Calculated properties

Crystal	Case	Method	Remark	Result
α-quartz SiO2(0001) with 9.7 geminal silanols per nm²	N atom (in C8H26N4Sn; bonded to 2 C and Sn; one of 2 alike) of reacted Sn(NMe2)4 (turned into C8H26N4Sn (with H2 from the slab, on O)), coverage 0.70 per nm²	HSE06 ΔSCF on r²SCAN+rVV10 geometries	not checked against measurements; other products may be lower	N 1s core-level shift relative to N bonded to 2 C and Sn in gas-phase Sn(NMe2)4 0.82 eV
β-silicon nitride	interstitial Rh (Rh(i)), charge -1, atom: N with 3 Si at 1.74 to 1.76 Å and 1 Rh at 2.35 Å, 2.4 Å from the defect	HSE06 ΔSCF on r²SCAN geometries	such values missed their lab check	N 1s core-level shift relative to the same site in the perfect crystal -0.28 eV; N 1s binding energy minus its site-averaged value in the defect-free lattice -0.18 eV